- BiMgRb (P4/nmm): LDA electron effective mass 0.06 electron masses
- Ge<sub>3</sub>Pb (Cmcm): r2SCAN formation energy 0.1 eV per atom
- Mo<sub>4</sub>Ta<sub>3</sub> (R-3m): r2SCAN formation energy -0.2 eV per atom
- BaGa<sub>2</sub>Sb (P4mm): HSE06 volume 30 Å³ per atom
- GaIrMgTi (F-43m): TM (remark: doubtful) electron effective mass 1.02 electron masses
- Nb2Sn (Cmmm), on the lattice of Hf2Sn: WC calculated band gap 0.0 eV
- CsH<sub>2</sub>N (P2<sub>1</sub>/m): r2SCAN calculated smallest direct gap 2.566 eV
- Au<sub>2</sub>PtRh<sub>5</sub>Zn<sub>4</sub> (I4/mmm): PBEsol density of states within about 0.4 eV of the Fermi level 0.962 states/eV per atom, shear modulus (Hill average) 63.01 GPa, Young's modulus (Hill average) 171.6 GPa, highest zone-centre vibration of the computed cell 248.8 cm⁻¹, energy of mixing from Pt3AuZn2 and Rh3AuZn2 in the P4/mmm structure -4.628 meV/atom, Poisson's ratio (Hill average) 0.362